compound & space group & case & theory & remark & result \\
\hline
A15 Mo$_{3}$Pt & #223 & r2SCAN structure & PBEsol + Boltzmann transport with a constant mean free path & the same calculation in r2SCAN missed its lab check; the lattice has imaginary phonons at 295 K in one or more functionals & ordinary R$_{H}$ at 295 K (low-field limit, negative if electron-like) -0.392 ×10⁻¹⁰ m³/C \\
4H-carborundum & #186 & v$_{\mathrm{C}}$-v$_{\mathrm{C}}$ associate, 4H polytype, charge +2, on the C site with 4 Si at 1.89 Å and the C site with 4 Si at 1.88 to 1.90 Å & r²SCAN & such values missed their lab check & initial-state shift in C 1s core-electron binding energy (ΔCEBE) from its perfect-crystal value, for a single atom 4.5 Å from the defect center 0.86 eV \\
fluorine-on-oxygen substitutional defect in InGaZnO$_{4}$ (amorphous, 270 K/ps cooling) & - & mean over sites, Fermi level at the conduction band minimum, against ½F2 and ½O2 & HSE06 (relaxed in HSE06) & a learned potential made the glass; not checked against measurements & E$_{f}$ (q = +1) -0.70 eV \\
amorphous indium-zinc oxide (1:3 In:Zn) & - & O atom (neighbours Zn at 1.90 Å (which has 4 O), In at 2.12 Å (5 O), Zn at 2.17 Å (5 O), In at 2.18 Å (6 O)), defect-free, quenched sample 3, 1 eV broadening, energy scale calibrated to ZnO's measured peak & r2SCAN with a full core hole & such values missed their lab check; a learned potential made the glass & O K-edge onset energy (σ = 0.25 Mb) 531.83 eV; centroid energy of the O K-edge absorption spectrum between 528 and 548 eV 538.50 eV; X-ray absorption peak energy E$_{p}$ (O K edge, 1st of 3 peaks) 534.1 eV; E$_{peak}$ (O K-edge XAS, 2nd of 3 peaks) 537.8 eV; O K-edge absorption peak energy (3rd of 3 peaks) 541.9 eV \\
amorphous Ga-Zn oxide (Ga:Zn = 5:1) & - & Ga atom (neighbours O at 1.82, 1.84, 1.86 and 1.97 Å; nearest metal Ga at 3.08 Å; 4.47 Å from the defect) at an O vacancy holding one H (charge 0; as H on metal; the missing O was bonded to 3 Ga; nearest metals Ga at 1.8 Å, Ga at 2.0 Å, Ga at 2.1 Å, Ga at 3.2 Å and Ga at 3.4 Å) & HSE06 on r2SCAN geometries & not checked against measurements; a learned potential made the glass; it may ionize in a larger cell; this method's Ga and In couplings were 30 to 70% too small in two measured radicals; the isotropic part lacks core polarization; this form is never the stable one in HSE06 & A$_{iso}$(⁶⁹Ga) 193 MHz; principal hyperfine parameter A$_{ii}$(⁶⁹Ga), smallest by absolute value 190 MHz; intermediate-magnitude principal component of the gallium-69 hyperfine interaction 190 MHz; principal ⁶⁹Ga HFCC (largest in magnitude) 200 MHz \\
interstitial H near the interface of amorphous HfO2 on amorphous SiO2 & - & 2.1 Å into the amorphous SiO2 from interface 1, bonded to 1 O at charge +1, bonded to 1 Hf + 1 Si at charge -1, Fermi level at the VBM of amorphous HfO2, against H2 molecules & r²SCAN & one site in one model; not checked against measurements & E$_{f}$ (q = +1) -2.41 eV \\
reaction Rh(EtCp)(chd)* + O* → Rh(cyclo[CH2CHCHCHCHCH])(EtCp)* + OH* on Rh(111) & - & chd: 1,3-cyclohexadiene & rev-vdW-DF2 & - & C-H separation at the saddle point for the dissociating bond 1.41 angstrom; H-O bond length in the transition state (forming bond) 1.18 angstrom; TS imaginary mode frequency with a frozen slab (absolute value) 1134 cm^-1; net Bader charge on the adsorbate in the activated complex -0.53 e; zero-point vibrational energy correction to the forward reaction barrier -0.21 eV \\
Pca2₁ Hf$_{0.5}$Zr$_{0.5}$O$_{2}$ with Lu on 3.12% and Ta on 3.12% of the cation sites & - & stress-free, one quasi-random Hf15Zr15LuTaO64 cell, single domain, axis 1 the long one and 3 along the polarization as counted from fluorite & r2SCAN+rVV10 & not checked against measurements & piezoelectric stress coefficient e$_{33}$ -1.52 C/m2; piezoelectric stress coefficient e$_{31}$ -1.70 C/m2; piezoelectric stress coefficient e$_{32}$ -1.64 C/m2; piezoelectric stress coefficient e$_{15}$ -0.25 C/m2; piezoelectric stress coefficient e$_{24}$ 0.68 C/m2 \\